First-principles data

## β-Si3N4(0001) slab carrying 6.0 OH and 6.0 NH surface groups per nm², reaction O-H* + Mo(PhEt)2 → O-Mo(PhEt)(PhEt·H)* (Mo(PhEt)2 = bis(ethylbenzene)molybdenum), 1.50 nm² supercell
rev-vdW-DF2//r2SCAN+rVV10 results
remark: r2SCAN+rVV10 missed its lab check on barriers; a lower path may exist; the slab has a lower form
activation barrier (from the adsorbed state): 1.44 eV
transition-state energy (relative to the separated reactants): 0.65 eV

## methylated amorphous SiO2 (a model of SiOCH), with 2.8 Si-CH3 and 1.4 OH per nm², carrying the product of O-H* + Mo(C6H6)2 → O-Mo(C6H6)(C6H6·H)*, reaction Mo(C6H6)(C6H6·H)* + H2 → MoH(C6H6)* + C6H6·H2, 1.45 nm² supercell
HSE06-D3(BJ)//r2SCAN+rVV10 results
remark: not checked against measurements; a lower path may exist; one patch of a glass that a learned potential made; the slab may have a lower form
activation barrier (from the adsorbed state): 0.89 eV
transition-state energy (relative to the separated reactants): 0.81 eV

## a-Al2O3 with a surface OH coverage of 7.2 per nm², reaction Ru(acac)3 → Ru(acac)2* + acac* (Ru(acac)3 = tris(acetylacetonato)ruthenium), 2.22 nm² supercell
rev-vdW-DF2//r2SCAN+rVV10 results
remark: r2SCAN+rVV10 missed its lab check on barriers; a lower, reacted state exists; one patch of a glass that a learned potential made; the slab has a lower form
activation barrier (from the adsorbed state): 2.10 eV

## bare Cu(111) slab, reaction Ru(acac)3 → C15H20O6Ru* + H* (by C-H scission; Ru(acac)3 = tris(acetylacetonato)ruthenium), 1.48 nm² supercell
rev-vdW-DF2//r2SCAN+rVV10 results
remark: r2SCAN+rVV10 missed its lab check on barriers; a lower, reacted state exists
activation barrier (from the adsorbed state): 0.82 eV

## TiN(111), with a full layer of O in the places of the next N, and H on one O in three, reaction C5H13O2Si* + H2O → C5H14O3Si + H* at a full inhibitor layer of trimethoxy(propyl)silane (bound by Si(nPr)(OMe)3 + H* → SiC5H13O2* + CH4O; 1.8 per nm²), 1.62 nm² cell
RPBE//r2SCAN+rVV10 results
remark: r2SCAN+rVV10 missed its lab check on layers' densities and losses; other bonds change too
activation barrier (from the adsorbed state): 2.38 eV
transition-state energy (relative to the separated reactants): 2.12 eV
reaction energy (from the separated reactants to the adsorbed products): -0.20 eV
reaction energy (from the separated reactants to the separated products): -0.44 eV
desorption energy of the gaseous product: -0.24 eV

## Si(100)-(2×1):Cl with one Cl per dimer atom, reaction MoCl5 → MoCl4(Cl)* + Cl* (in which the surface's Si-Cl bond parts, with what it took from the surface in brackets), 1.18 nm² supercell
rev-vdW-DF2//r2SCAN+rVV10 results
remark: r2SCAN+rVV10 missed its lab check on barriers
activation barrier (from the adsorbed state): 0.73 eV
transition-state energy (relative to the separated reactants): 0.38 eV

## hydroxylated hexagonal La2O3(0001) (10.0 OH/nm²), reaction O-H* + Ru(EtCp)2 → O-Ru(EtCp)* + EtCpH (Ru(EtCp)2 = bis(ethylcyclopentadienyl)ruthenium), 1.20 nm² supercell
HSE06-D3(BJ)//r2SCAN+rVV10 results
remark: r2SCAN+rVV10 missed its lab check on barriers; the slab has a lower form; the surface has many forms, and lower ones may exist
activation barrier (from the adsorbed state): 2.57 eV
transition-state energy (relative to the separated reactants): 1.32 eV

## aminated monoclinic HfO2(001), with 3.8 bridging NH2 and 3.8 bridging OH per nm², reaction Ru(tmm)(CO)3 → Ru(tmm)(CO)2* + CO (Ru(tmm)(CO)3 = tricarbonyl(trimethylenemethane)ruthenium), 1.06 nm² cell
optB88-vdW//r2SCAN+rVV10 results
remark: r2SCAN+rVV10 missed its lab check on barriers; a lower path may exist; a lower, reacted state exists; the slab has a lower form
activation barrier (from the adsorbed state): 1.58 eV

## OH-terminated disordered RuO2 layer on Ru(0001) at 3.8 OH/nm², modelling native ruthenium oxide, reaction O-H* + HfCp(OMe)3 → O-Hf(OMe)3* + CpH (HfCp(OMe)3 = (cyclopentadienyl)trimethoxohafnium), 1.57 nm² supercell
rev-vdW-DF2//r2SCAN+rVV10 results
remark: r2SCAN+rVV10 missed its lab check on barriers; includes a change of the surface's moments; includes a rearrangement of the surface; its electronic state is in doubt; one patch of a glass that a learned potential made
activation barrier (from the adsorbed state): 1.37 eV

## bare TiSi2(001) in the C54 phase, reaction C2H5O* + H2 → EtOH + H* at a full inhibitor layer of ethanol (bound by EtOH → C2H5O* + H*; 5.1 per nm²), 1.57 nm² supercell
r2SCAN+rVV10 results
remark: this method missed its lab check on layers' densities and losses; the reference surface relaxed to a lower form; the slab has a lower form; the surface rearranged as it relaxed
activation barrier (from the adsorbed state): 0.86 eV
transition-state energy (relative to the separated reactants): 0.82 eV

## bare Ru(0001) slab, reaction Hf(MeCp)2Me2 → C14H19Hf* + H* (by C-H scission; Hf(MeCp)2Me2 = dimethylbis(methylcyclopentadienyl)hafnium), 1.57 nm² supercell
r2SCAN+rVV10 results
remark: this method missed its lab check on barriers; a higher saddle may lie on the way; a lower path may exist; the adsorbed molecule has a nearly broken bond
activation barrier (from the adsorbed state): 0.31 eV

## bare Co(0001) slab, reaction C4H10O3P* → C4H10O2P* + O* at a full inhibitor layer of butylphosphonic acid (bound by BuPO3H2 → PC4H10O3* + ½ H2; 5.4 per nm²), 1.47 nm² supercell
optB88-vdW//r2SCAN+rVV10 results
remark: r2SCAN+rVV10 missed its lab check on layers' densities and losses
activation barrier: 1.56 eV

## amorphous TiO2 with 4.1 OH per nm² after the reaction O-H* + MoO2(acac)2 → O-MoO2(acac)* + Hacac, reaction MoO2(acac)* + H2 → MoHO(OH)(acac)*, 1.46 nm² supercell
r2SCAN+rVV10 results
remark: not checked against measurements; one patch of a glass that a learned potential made; the precursor's own reaction is doubtful
activation barrier (from the adsorbed state): 1.97 eV
transition-state energy (relative to the separated reactants): 1.84 eV
reaction energy (from the separated reactants to the adsorbed products, with the surface annealed): 0.80 eV

## wz-CoO(0001) with 5.7 bridging OH nm⁻², as a model of the native oxide on cobalt, reaction C6H11* + H2O → C6H12O + H* at a full inhibitor layer of 3-hexyne (bound by hexyne + H* → C6H11*; 2.8 per nm²), 1.40 nm² supercell
rev-vdW-DF2//r2SCAN+rVV10 results
remark: r2SCAN+rVV10 missed its lab check on layers' densities and losses; a higher saddle may lie on the way; a lower path may exist; includes a rearrangement of the surface; this method nearly closes the oxide's gap
activation barrier (from the adsorbed state): 1.93 eV

## Mo native oxide, modeled as a-MoO3 with 4.1 OH/nm², reaction O-H* + Ru(EtCp)2 → O-Ru(EtCp)* + EtCpH (Ru(EtCp)2 = bis(ethylcyclopentadienyl)ruthenium) at a full inhibitor layer of ethanol (bound by EtOH + OH* → C2H5O* + H2O; 3.4 per nm²), less one molecule per cell,, 1.46 nm² supercell
HSE06-D3(BJ)//r2SCAN+rVV10 results
remark: not checked against measurements; from a constrained structure, not a true saddle; one patch of a glass that a learned potential made; the adsorbed precursor is ionized, so this holds only at about one per cell
activation barrier (from the adsorbed state): 2.14 eV

## Si0.5Ge0.5(100)-(2×1) with the dangling bond of each dimer atom saturated by one H, reaction Si-H* + HfCp(NMe2)3 → Si-Hf(C5H5)(NMe2)2* + HNMe2 (HfCp(NMe2)3 = (cyclopentadienyl)tris(dimethylamido)hafnium), 1.22 nm² supercell
ωB97M-V//r2SCAN+rVV10 results
remark: r2SCAN+rVV10 missed its lab check on barriers; one random arrangement of the alloy
activation barrier (from the adsorbed state): 0.78 eV
transition-state energy (relative to the separated reactants): -0.03 eV

## SiC (4H polytype, (0001) surface, one H bound to each top Si), reaction Si-H* + Hf(OtBu)4 → Si-Hf(OtBu)3* + tBuOH (Hf(OtBu)4 = tetrakis(tert-butoxo)hafnium), 1.56 nm² supercell
optB88-vdW//r2SCAN+rVV10 results
remark: r2SCAN+rVV10 missed its lab check on barriers; from a constrained structure, not a true saddle; on the hexagonally stacked one of this polytype's two terraces
activation barrier (from the adsorbed state): 2.11 eV
transition-state energy (relative to the separated reactants): 1.14 eV

## distorted bare cubic TaN(100) surface, reaction hexyne → C6H9* + H* (by C-H scission, on the surface's metal atoms; hexyne = 3-hexyne), 1.54 nm² supercell
optB88-vdW//r2SCAN+rVV10 results
remark: r2SCAN+rVV10 missed its lab check on barriers; a structure isn't fully relaxed; its electronic state is in doubt; the ideal slab's distortion is peculiar to this cell
activation barrier (from the adsorbed state): 1.21 eV
transition-state energy (relative to the separated reactants): -1.03 eV

## hydroxylated monoclinic ZrO2(-111), with 4.5 bridging OH per nm², carrying the product of O-H* + MoO2(acac)2 → O-MoO2(acac)* + Hacac, reaction MoO2(acac)* + H2 → (MoO2(acac)·H2)* (with its H-H bond parted), 1.33 nm² supercell
ωB97M-V//r2SCAN+rVV10 results
remark: not checked against measurements; a lower path may exist
activation barrier (from the adsorbed state): 1.59 eV
transition-state energy (relative to the separated reactants): 1.39 eV

## bare NiSi(010), in the setting Pnma, whose b is the shortest axis, reaction Mo(CO)6 → Mo(CO)5* + CO*, 1.13 nm² cell
optB88-vdW//r2SCAN+rVV10 results
remark: r2SCAN+rVV10 missed its lab check on barriers; a lower path may exist; the slab has a lower form
activation barrier (from the adsorbed state): 0.83 eV
transition-state energy (relative to the separated reactants): -0.20 eV

## amorphous WO3 with 4.1 OH per nm² (a model of tungsten's native oxide), carrying the product of Mo(PhEt)2 → Mo(PhEt)* + PhEt, reaction Mo(PhEt)* + H2 → Mo(H2)* + PhEt, 1.46 nm² supercell
r2SCAN+rVV10 results
remark: not checked against measurements; a lower path may exist; from a constrained structure, not a true saddle; one patch of a glass that a learned potential made; the precursor's own reaction is doubtful
activation barrier (from the adsorbed state): 1.23 eV
transition-state energy (relative to the separated reactants): 1.12 eV

## bare W(110) slab, reaction Mo(C6H6)2 → Mo(C6H6)* + C6H6* at a full inhibitor layer of butanethiol (bound by BuSH → C4H9S* + ½ H2; 6.1 per nm²), 1.48 nm² supercell
optB88-vdW//r2SCAN+rVV10 results
remark: not checked against measurements; from a constrained structure, not a true saddle; the inhibitors move aside, over an unknown barrier
activation barrier (from the adsorbed state): 9.47 eV